Simulation summary

We ran HSE06-D3(BJ)//r2SCAN+rVV10 with a ωB97M-V cluster correction on the etch step (*O)3GeF + HCl(g) → (*O)2GeClF + *OH (HCl breaking the Ge-O back bond; Ge in place of the reacting Si atom) on OH-terminated SiO2(101) (α-cristobalite, single silanols, 4.9 OH nm⁻²) (1.63 nm² cell) (remark: r2SCAN+rVV10 missed its lab check on barriers) and found that its barrier height ΔE‡ above the adsorbed pre-reaction complex is 1.00 eV, its ETS (relative to separated reactants) is 0.71 eV, its energy barrier for the reverse reaction is 0.66 eV and its overall energy barrier (largest rise from any state to a later one) is 1.00 eV.